## Cu3TaSe2S2 [Cmm2], (110) surface
r2SCAN results
remark: may be polar
surface energy: 0.67 J/m2

## cubic Sc3Te4 [I-43m], (1 0 0) surface
RPBE results
adsorption energy of O by RPBE: -1.73 eV
adsorption energy of CO by RPBE: -0.53 eV
adsorption energy of O less that of CO by RPBE: -1.20 eV

## tetragonal HfZr2Si4Se [I-4m2]
r2SCAN results
density: 6.55 g/cm³
cohesive energy: 5.76 eV/atom
states at Fermi level: 0.277 per eV per atom

## orthorhombic calcium nitride fluoride [Pmmn], (0 0 1) surface
DD-RSH-CAM, as a correction to r2SCAN results
ionisation energy by DD-RSH-CAM at the most stable face: 2.62 eV
electron affinity by DD-RSH-CAM: -1.27 eV

## triclinic InGa6TcSi8O28 [P1]
r2SCAN results
density: 4.38 g/cm³
cohesive energy: 5.72 eV/atom

## cubic Ni3Al3Si4 [Im-3m]
r2SCAN results
density: 4.61 g/cm³
energy above competing phases: 134 meV/atom
cohesive energy: 4.68 eV/atom
states at Fermi level: 0.15 per eV per atom

## orthorhombic Mg3Se2S [Cmc2_1]
r2SCAN+rVV10 results
shear modulus: 18 GPa
Young's modulus: 48 GPa

## triclinic ZnInAl2AsSe4 [P1]
r2SCAN+rVV10 results
volume: 24.8 Å³/atom

## monoclinic Sr2Cu2ZrSe5 [C2/m]
HSE06 results
calculated least direct gap: 0.98 eV
calculated band gap with spin-orbit coupling: 0.66 eV
density: 5.53 g/cm³
energy above competing phases: 10 meV/atom

## Zr3Cd2B4 [P-3m1]
r2SCAN results
volume: 14.2 Å³/atom

## monoclinic Sc4Hf3S12 [C2/m]
r2SCAN+D4 results
formation energy: -2.00 eV/atom

## LaP3O9 [C2221], neutral La vacancy
r2SCAN results
change of the net moment by a vacancy: 1 μB

## Hf4NbC4N [Imm2]
r2SCAN results
density: 11.97 g/cm³
energy above competing phases: -3 meV/atom
cohesive energy: 7.92 eV/atom
states at Fermi level: 0.18 per eV per atom

## LiMgRhSn [F-43m]
r2SCAN results
volume: 16.2 Å³/atom

## tetragonal dimolybdenum nitride [P4/nmm]
revTPSS results
net magnetic moment: 0.00 μB/atom

## K2BaSiTe4 [I-42m]
r2SCAN+rVV10 results
density: 4.37 g/cm³
energy above competing phases: 23 meV/atom
cohesive energy: 3.46 eV/atom